Formula; Space group; System; Method; Remark; Result; measured
GeBi₂Te₄; -; neutral Bi-site vacancy (VBi) (site 1 of 2) in a sheet, biaxial strain ε_∥ = +1%, cell size 28 atoms, pure-element references; vdW-DF-C09; doubtful: it includes the strain energy of another functional's geometry; defect formation energy 1.62 eV; -
sapphire (Al₂O₃); -; (10-11)-oriented surface, film thickness 6.0 Å; DFT (PBE); -; theoretical E_g (direct) 4.868 eV; bulk Al2O3 (α, R-3c): band gap 8.8 eV (direct)
D022 VAl₃; -; (100)-oriented surface, film thickness 3.7 Å; DFT (PBEsol); -; magnetization M 0.38 μB/atom; -
Ge₂SiN₄; Pm; -; DFT (PBE); -; "lattice parameter a 7.965 angstrom; cell parameter along the b axis 3.049 angstrom; c lattice constant 7.974 angstrom"; -
ordered GaSe₀.₅S₀.₅; C2/m; two-dimensional (2D) nanosheet, layer count 1; HSE06@PBE; -; theoretical band gap E_g 3.05 eV; -
Mg₅ZnCdSe₇; Imm2; -; PET-OMat-S (machine-learned potential); -; volume per atom 21.2 Å³ per atom; -
Cs₂PtIBr₃; Amm2; S at the I position (SI), site fraction 1/4; DFT (PBEsol); -; substitutional energy 1.53 eV; -
4H-SiC; P63mc; neutral C interstitial, 32-atom cell; r2SCAN meta-GGA; -; theoretical E_LUMO − E_HOMO 0.460 eV; -